Task: estimate the transition-state theory on r2SCAN+rVV10 result for the reaction Hf(NMe2)4 → C8H23HfN4* + H* (by C-H scission; Hf(NMe2)4 = tetrakis(dimethylamido)hafnium) at a full inhibitor layer of 1-octanethiol (bound by OctSH → C8H17S* + ½ H2; 5.7 per nm²), less one molecule per cell, on bare Ru(0001) (1.57 nm² cell, gas at 10 Pa) (remark: not checked against measurements; from a constrained structure, not a true saddle; the final products' energy is unknown; the reference layer relaxed to a lower form; with estimated vibrations).
Answer: common logarithm of the net per-site reaction rate in s⁻¹ at 150 °C, competition from other reactions ignored -33.6, common logarithm of the net per-site reaction rate in s⁻¹ at 250 °C, competition from other reactions ignored -28.5 and common logarithm of the net per-site reaction rate in s⁻¹ at 350 °C, competition from other reactions ignored -24.9

Task: estimate the transition-state theory on optB88-vdW//r2SCAN+rVV10 result for the reaction CoCp(CO)2 → Co(C5H5)(CO)* + CO* (CoCp(CO)2 = dicarbonyl(cyclopentadienyl)cobalt) at a full inhibitor layer of (dimethylamino)trimethylsilane (bound by SiMe3(NMe2) → SiC5H14N* + ½ H2; 2.0 per nm²) on bare Co(0001) (1.47 nm² cell, gas at 10 Pa) (remark: not checked against measurements; from a constrained structure, not a true saddle; the product can fall back, so it assumes a further step that takes 1 s; with estimated vibrations).
Answer: common logarithm of the net per-site reaction rate in s⁻¹ at 150 °C, competition from other reactions ignored 2.6, common logarithm of the net per-site reaction rate in s⁻¹ at 250 °C, competition from other reactions ignored 2.2 and common logarithm of the net per-site reaction rate in s⁻¹ at 350 °C, competition from other reactions ignored 0.7